First-principles data

According to r2SCAN0, monoclinic GeSi$_2$O$_6$ in C2, no. 5 has a volume of 12.8 Å³/atom.
At the HSE06 level, Li2CuSb in F-43m shows a volume of 15.8 Å³/atom.
According to r²SCAN, tetragonal BaMn$_4$SiSb$_2$ in P4/mmm, no. 123 has a volume of 23.6 Å³/atom.
According to r²SCAN, orthorhombic GdC$_2$ in Cmcm, no. 63 has a volume of 12.6 Å³/atom.